Computed values

| crystal | space group | case | theory | remark | calculated band gap [eV] |
|---|---|---|---|---|---|
| TaNbW$_2$O$_8$ | Pm, No. 6 | uniaxial [001] strain of +3%, laterally clamped | revPBE | - | 0.00 |
| MnFe$_2$Ni | P4/mmm, No. 123 | -1% [001] uniaxial strain | LDA | doubtful | 0.00 |
| HfZr$_2$NbO$_8$ | P-4m2, No. 115 | under biaxial strain of +3% in the (110) plane | revTPSS | - | 0.00 |
| KLiPdBr$_4$ | Pmmm, No. 47 | - | PBE0@PBE | - | 2.98 |